Calculated properties

Calculations on NiGe2 [Cmce] with r²SCAN yield a mean phonon frequency (Ni) of 170 cm-1 and a mean phonon frequency (Ge) of 154 cm-1.
With r²SCAN, we obtain for TiS [P-6m2] a mean phonon frequency of 288 cm-1, a Debye temperature of the mean phonon frequency of 553 K, a widest phonon gap of 0 cm-1, a zero point energy of 53.6 meV/atom and an isochoric specific heat at 298 K of 0.529 J/(g K).
Calculations on MgS (magnesium sulphide) [R3m] with r²SCAN yield a mean phonon frequency (Mg) of 260 cm-1 and a mean phonon frequency (S) of 238 cm-1.
With r2SCAN+rVV10, we obtain for Sr3TeS2 [P-3m1] a mean phonon frequency (Sr) of 117 cm-1, a mean phonon frequency (Te) of 100 cm-1 and a mean phonon frequency (S) of 191 cm-1.
With r²SCAN, we obtain for ordered Hf0.25Zr0.75O2 [I-42m] a mean phonon frequency (Hf) of 144 cm-1, a mean phonon frequency (Zr) of 214 cm-1 and a mean phonon frequency (O) of 449 cm-1.
With r²SCAN, we obtain for wurtzite beryllium selenide a mean phonon frequency (Be) of 478 cm-1 and a mean phonon frequency (Se) of 171 cm-1.
With r²SCAN, we obtain for PdSnF6 [R-3] a mean phonon frequency (Pd) of 161 cm-1, a mean phonon frequency (Sn) of 218 cm-1 and a mean phonon frequency (F) of 301 cm-1.
With r²SCAN, we obtain for ZrGa [I41/amd] a mean phonon frequency (Zr) of 157 cm-1 and a mean phonon frequency (Ga) of 179 cm-1.
Calculations on BiInTeO6 [P-31c] with r²SCAN yield a mean phonon frequency (Bi) of 90 cm-1, a mean phonon frequency (In) of 175 cm-1, a mean phonon frequency (Te) of 252 cm-1 and a mean phonon frequency (O) of 427 cm-1.
Calculations on Ti8AlC4 [I4/m] with r²SCAN yield a mean phonon frequency (Ti) of 264 cm-1, a mean phonon frequency (Al) of 212 cm-1 and a mean phonon frequency (C) of 588 cm-1.
Calculations on Mn2Ga2Se5 [P-3m1] with r2SCAN+rVV10 yield a mean phonon frequency (Mn) of 136 cm-1, a mean phonon frequency (Ga) of 172 cm-1 and a mean phonon frequency (Se) of 142 cm-1.
Calculations on NaAu(SO4)2 [P2_1/c] with r²SCAN yield a mean phonon frequency (Na) of 141 cm-1, a mean phonon frequency (Au) of 145 cm-1, a mean phonon frequency (S) of 664 cm-1 and a mean phonon frequency (O) of 515 cm-1.